{"formula": "La3GeS2", "sg": "Immm", "xc": "MS0", "calculated bandgap [eV]": 0.00}
{"formula": "Mg4RuRhIrAu", "sg": "P2/m", "xc": "HSE06 hybrid DFT", "calculated bandgap [eV]": 0.00}
{"formula": "CaMg5La4(110) slab", "sg": "P4/mmm", "case": "11.1 Å film", "xc": "HSE06 hybrid DFT", "calculated bandgap [eV]": 0.00}
{"formula": "magnesium cyanamide(11-20) slab", "sg": "P63/mmc", "case": "8.1 Å film", "xc": "HSEsol", "calculated bandgap [eV]": 4.29}
{"formula": "Nb2WMo3", "sg": "Cmmm", "case": "(010) surface, 20.2 Å film", "xc": "HSE06 hybrid DFT", "calculated bandgap [eV]": 0.00}
{"formula": "PtAgCu2", "sg": "I4/mmm", "xc": "DFT (PBEsol)", "calculated bandgap [eV]": 0.00}
{"formula": "Ti2Ta2Ru3Cu", "sg": "R3m", "case": "(11-20) surface, 8.7 Å film", "xc": "r2SCAN meta-GGA", "calculated bandgap [eV]": 0.00}
{"formula": "Sc4CN", "sg": "C2/m", "case": "(010) surface, 9.7 Å film", "xc": "HSE06 hybrid DFT", "calculated bandgap [eV]": 0.00}